First-principles data

dissociative electron ionisation of an isolated GaBr<sub>3</sub>(C<sub>2</sub>H<sub>4</sub>) molecule into GaBr<sub>3</sub>⁺, neutral C<sub>2</sub>H<sub>4</sub> and 2 outgoing electrons
functional: ωB97M-V//ωB97X-D3(BJ)
remark: not checked against measurements
0 K thermochemical threshold energy: 10.79 eV